Simulation summary

Within r2SCAN's bands and phonons, by Fröhlich's formula, CaSeO3 in P21/c is found to have a Fröhlich coupling α of the more strongly coupled carrier, with r2SCAN's phonons of 6.3.
Within r2SCAN's bands and phonons, by Fröhlich's formula, ilmenite-type MgSnO3 in R-3 is found to have a Fröhlich coupling α of the more strongly coupled carrier, with r2SCAN's phonons of 3.8.
ZnBeSi2P4 in I-4 was studied in r2SCAN's bands and phonons, by Fröhlich's formula, where its Fröhlich coupling α of the more strongly coupled carrier, with r2SCAN's phonons equals 0.2.